Computed values

beta-trisilicon tetranitride, starting from the P63/m structure by PET-OMat-S (machine-learned potential) => polycrystalline shear modulus in the Voigt-Reuss-Hill approximation 117.8 GPa, aggregate Young's modulus Y (VRH) 302.0 GPa, C11 399.9 GPa, C12 174.9 GPa, C13 106.3 GPa, C33 507.1 GPa [measured: shear modulus 120 GPa (ceramic, 298 K, hot-pressed with MgO sintering aid), Young's modulus 310 GPa (ceramic, hot-pressed, Si3N4 > 95%), C11 433 GPa (β, single crystal), C12 195 GPa (β, single crystal), C13 127 GPa (β, single crystal), C33 600 GPa (β, whiskers)]